{"formula": "Sc2FeRu3C2P2", "sg": "Cm", "xc": "r²SCAN", "shortest Sc nearest-neighbour distance [Å]": 2.459, "longest Sc–neighbour distance in the first coordination sphere [Å]": 2.542}
{"formula": "Sc2O3", "sg": "C2/m", "xc": "r²SCAN", "shortest Sc nearest-neighbour distance [Å]": 2.005, "longest Sc–neighbour distance in the first coordination sphere [Å]": 2.353}
{"formula": "Sc2GaSb", "sg": "Cmcm", "case": "-3.6% uniaxial strain along [001], other dimensions held", "xc": "r²SCAN", "remark": "doubtful: the k-mesh, or the interpolation on it, may be too coarse", "shortest Sc nearest-neighbour distance [Å]": 2.842}
{"formula": "Sc2Cu6Ge", "sg": "C2/m", "xc": "r²SCAN", "shortest Sc nearest-neighbour distance [Å]": 2.741, "longest Sc–neighbour distance in the first coordination sphere [Å]": 3.432}
{"formula": "Sc6Co3AsP2", "sg": "C2", "xc": "r²SCAN", "shortest Sc nearest-neighbour distance [Å]": 2.637, "longest Sc–neighbour distance in the first coordination sphere [Å]": 2.843}